First-principles data

We ran PBEsol on Ca6SeTe2S3 in C2 and found that its Hill shear modulus is 32.99 GPa, its Young's modulus (Voigt–Reuss–Hill average) is 81.29 GPa, its mixing enthalpy with respect to C2/m Ca6SeTe5 and C2/m Ca6SeS5 is 44.90 meV/atom, its VRH Poisson's ratio is 0.232, its polycrystalline longitudinal sound velocity is 5.130 km s⁻¹ and its polycrystalline transverse sound velocity is 3.030 km s⁻¹.
When RuIrCo3 in Imm2 is calculated with HISS, the net magnetic moment μ is 1.7 μ_B/atom.
We ran HSE06 on the point defect Al_{Pt}^× (next to 6 Al and 2 Cu) in Pt2CuAl3 in P-4m2 (24 atoms per supercell) and found that its N(E) within ~0.4 eV of E_F is 0.341 states/eV per atom.
When a (100) film of KAgF5 (about 13 Å thick (on the ordered crystal's own axes)) is calculated with r2SCAN, the N(E) within ~0.2 eV of E_F is 0.068 states/eV per atom.